crystal  system  functional  remark  result
gas-phase reaction Ta(iBu)Cl4 → TaCl4 + iBu  -  r²SCAN-D4//PBE0-D3(BJ)  -  BDE_298 203.8 kJ/mol
gas-phase reaction TiCp2Me2 → TiCp2Me + Me  -  ωB97M(2)//PBE0-D3(BJ)  -  BDE_298 189.9 kJ/mol
gas-phase reaction GeH3(tBu) → GeH3 + tBu  -  ωB97M-V//PBE0-D3(BJ)  -  BDE_298 287.4 kJ/mol; ΔG (298 K, 1 bar) 231 kJ/mol; ΔG (500 K, 1 bar) 193 kJ/mol; ΔG (700 K, 1 bar) 156 kJ/mol
the gas-phase reaction ZnCl(NHMe) → ZnCl + NHMe  -  PBE0-D3(BJ)  not checked against measurements  BDE_298 288.6 kJ/mol; ΔS_rxn at 298 K and 1 bar 150 J/(mol K)
the gas-phase reaction TiCl3(OEt) → TiCl3 + OEt  -  ωB97M(2)//PBE0-D3(BJ)  not checked against measurements  BDE_298 406.1 kJ/mol
gas-phase reaction Sn(dmp)2 → Sn(dmp) + dmp  dmp: 3-dimethylaminopropyl  r²SCAN-D4//PBE0-D3(BJ)  not checked against measurements  BDE_298 240.5 kJ/mol
the gas-phase reaction B(NH2)2(NMe2) → B(NH2)(NMe2) + NH2  -  CCSD(T)//PBE0-D3(BJ)  not checked against measurements  BDE_298 510.0 kJ/mol
gas-phase reaction Si(NMe2)3(OSiH3) → Si(NMe2)2(OSiH3) + NMe2  -  ωB97M-V//PBE0-D3(BJ)  not checked against measurements  BDE_298 429.0 kJ/mol; ΔG (298 K, 1 bar) 368 kJ/mol; ΔG (500 K, 1 bar) 327 kJ/mol; ΔG (700 K, 1 bar) 286 kJ/mol
gas-phase reaction TiCl2(OiPr)2 → TiCl2(OiPr) + OiPr  -  ωB97M(2)//PBE0-D3(BJ)  not checked against measurements  BDE_298 412.2 kJ/mol
gas-phase reaction Ta(O)Et3 → Ta(O)Et2 + Et  -  CCSD(T)//PBE0-D3(BJ)  -  BDE_298 309.3 kJ/mol
gas-phase reaction Ga(GeH3)Cl2 → GaCl2 + GeH3  -  CCSD(T)//PBE0-D3(BJ)  not checked against measurements  BDE_298 283.6 kJ/mol
the gas-phase reaction LaCp2(hmds) → LaCp2 + hmds  hmds: bis(trimethylsilyl)amido  PBE0-D3(BJ)  not checked against measurements  BDE_298 450.4 kJ/mol; ΔS_rxn at 298 K and 1 bar 212 J/(mol K)
gas-phase reaction NbI2 → NbI + I  -  ωB97M-V//PBE0-D3(BJ)  not checked against measurements; unsure, as CCSD(T) disagrees  BDE_298 326.7 kJ/mol; ΔG (298 K, 1 bar) 293 kJ/mol; ΔG (500 K, 1 bar) 268 kJ/mol; ΔG (700 K, 1 bar) 243 kJ/mol
the gas-phase reaction Ti(NMe2)2(OH)2 → Ti(NMe2)(OH)2 + NMe2  -  r²SCAN-D4//PBE0-D3(BJ)  not checked against measurements  BDE_298 300.0 kJ/mol
the gas-phase reaction SnCl3(StBu) → SnCl3 + StBu  -  ωB97M(2)//PBE0-D3(BJ)  not checked against measurements  BDE_298 283.8 kJ/mol
the gas-phase reaction BF(OH)2 → B(OH)2 + F  -  PBE0-D3(BJ)  not checked against measurements  BDE_298 683.0 kJ/mol; ΔS_rxn at 298 K and 1 bar 136 J/(mol K)
gas-phase reaction Fe(acac)2 → Fe(acac) + acac  acac: acetylacetonato  ωB97M-V//PBE0-D3(BJ)  not checked against measurements; spin-contaminated; a ground state's spin is unsure  BDE_298 471.3 kJ/mol; ΔG (298 K, 1 bar) 409 kJ/mol; ΔG (500 K, 1 bar) 365 kJ/mol; ΔG (700 K, 1 bar) 322 kJ/mol
gas-phase reaction SnH2Br2 → SnH2Br + Br  -  ωB97M-V//PBE0-D3(BJ)  -  BDE_298 315.1 kJ/mol; ΔG (298 K, 1 bar) 274 kJ/mol; ΔG (500 K, 1 bar) 245 kJ/mol; ΔG (700 K, 1 bar) 217 kJ/mol
the gas-phase reaction SiCl4(C2H4) → SiCl4 + C2H4  -  r²SCAN-D4//PBE0-D3(BJ)  not checked against measurements; a ligand is only loosely held  BDE_298 3.8 kJ/mol
gas-phase reaction Zn(CF3)Cl → Zn(CF3) + Cl  -  r²SCAN-D4//PBE0-D3(BJ)  -  BDE_298 435.9 kJ/mol
gas-phase reaction GaHMe2 → GaMe2 + H  -  CCSD(T)//PBE0-D3(BJ)  not checked against measurements  BDE_298 341.4 kJ/mol
gas-phase reaction GaCl2 → GaCl + Cl  -  ωB97M-V//PBE0-D3(BJ)  not checked against measurements  BDE_298 192.6 kJ/mol; ΔG (298 K, 1 bar) 162 kJ/mol; ΔG (500 K, 1 bar) 140 kJ/mol; ΔG (700 K, 1 bar) 119 kJ/mol
the gas-phase reaction Ir(acac)(C4H6) → Ir(acac) + butadiene  C4H6: butadiene, acac: acetylacetonato  CCSD(T)//PBE0-D3(BJ)  not checked against measurements  BDE_298 410.2 kJ/mol
gas-phase reaction CH2F2 → CH2F + F  -  PBE0-D3(BJ)  -  BDE_298 485.0 kJ/mol; ΔS_rxn at 298 K and 1 bar 143 J/(mol K)